Within MS2, Ca2AsBr [P3m1] (remark: doubtful) is found to have a m_h* (harmonic average over directions) of 1.042 m0.